| Crystal | Symmetry | Method | Real part ε_1 of the complex permittivity for 633 nm light | Imaginary part of the dielectric function at 633 nm |
|---|---|---|---|---|
| CaRhGa6 | P4/mmm | r2SCAN | -2.7 | 22 |
| TaNb14In | P4/mmm | r2SCAN | -12 | 23 |
| La2Pt4CuGa3 | P-4m2 | r2SCAN | -6.5 | 16 |
| LaZn2 | P-62m | r2SCAN | -9.9 | 30 |
| Gd2Ag | I4/mmm | r2SCAN | 0.95 | 18 |
| Ca4Ag5Zn2 | P2/m | r2SCAN | -12 | 11 |
| TiNi4Pt | P6/mmm | r2SCAN | 1.6 | 41 |
| La3MgZn8 | R3m | r2SCAN | -16 | 26 |
| TaNb6Pd | Pm-3 | r2SCAN | -12 | 34 |
| Cu2VSe4 | P-42m | r2SCAN+rVV10 | 9.9 | 7.2 |
| Ca5YIn6 | Immm | r2SCAN | -6.5 | 20 |
| Au5Zn | C2/m | r2SCAN | -14 | 3.5 |
| HfAuZn2 | P4/mmm | r2SCAN | -7.9 | 9.7 |
| Sr2Bi3 | Pnna | r2SCAN+rVV10 | -0.33 | 16 |
| La3Rh3Ga2 | Cmcm | r2SCAN | 0.16 | 19 |
| Ti4TaAl5 | P4/mmm | r2SCAN | -0.21 | 17 |
| BaCu2Ag | R-3m | r2SCAN | -6.2 | 8.5 |
| YMgB14 | Imma | r2SCAN | 5.9 | 3.2 |
| CaPtAl3 | Pnma | r2SCAN | -2.5 | 18 |
| tetragonal Heusler Rh2FeSn | - | r2SCAN | 10 | 24 |
| TiPtSi | Pnma | r2SCAN | 3.4 | 23 |
| Y2Sc2Si2C | I4/mmm | r2SCAN | 8.3 | 20 |
| EuIn2P2 | P63/mmc | r2SCAN+rVV10 | 12 | 2.9 |
| Li2Sc2IrPdSn2 | P-4m2 | r2SCAN | 20 | 8.3 |